* a-InGaZnO4 (low density, 5.53 g/cc), O atom (neighbours Zn at 1.95 Å (which has 3 O), Zn at 1.95 Å (4 O), In at 2.08 Å (5 O); 3.38 Å from the defect) at an O vacancy (charge 0; the missing O was bonded to 1 In, 1 Ga and 2 Zn; nearest metals In at 1.9 Å, Zn at 2.0 Å, Zn at 2.2 Å, Ga at 2.3 Å and Zn at 3.6 Å), smeared by 1 eV, energy axis anchored to the peak position measured for ZnO: r2SCAN with a full core hole (remark: such values missed their lab check; a learned potential made the glass) X-ray absorption onset E_onset at the O K edge (0.25 Mb criterion) 530.92 eV, centre of gravity of the oxygen K-edge X-ray absorption spectrum over 528–548 eV 538.17 eV, X-ray absorption peak energy Ep (O K edge, 1st of 3 peaks) 535.9 eV, E_peak (O K-edge XAS, 2nd of 3 peaks) 537.5 eV, O K-edge absorption peak energy (3rd of 3 peaks) 546.1 eV
* beta-Si3N4, Mg–Ti complex (Mg_Si–Ti_Si), spin state with total moment 0 μB for defect charge 0 and 1 μB for defect charge -1, metastable form of the defect at charge -1: DD-r2SCAN acceptor level (-1/0) above Ev 1.33 eV, acceptor level (-1/0) below Ec 5.62 eV